Simulation summary

1. RhIr₂Fe (I4̄m2): SevenNet-l3i5 (machine-learned potential) lowest ω_opt(Γ) (< 0 if imaginary) 87.58 cm^-1
2. Tl₃Pd₂Y (P6/mmm): PET-OMAD-S (machine-learned potential) lowest ω_opt(Γ) (< 0 if imaginary) -53.84 cm^-1
3. AlCuNi₂ (P4/mmm): GGA-PBEsol lowest ω_opt(Γ) (< 0 if imaginary) 183.6 cm^-1
4. RhCsS₂ (R3̄m): GGA-PBEsol lowest ω_opt(Γ) (< 0 if imaginary) 69.83 cm^-1
5. TiMnIrGe (F-43m): LDA lowest ω_opt(Γ) (< 0 if imaginary) 206.1 cm^-1
6. Co₂MnB₄ (Immm): PET-OMat-S (machine-learned potential) lowest ω_opt(Γ) (< 0 if imaginary) 151.5 cm^-1
7. Ba2PtHgN (P4/mmm): HISS lowest ω_opt(Γ) (< 0 if imaginary) 37.15 cm^-1
8. ScCaSeS (R3m): SevenNet-0 (machine-learned potential) lowest ω_opt(Γ) (< 0 if imaginary) 139.4 cm^-1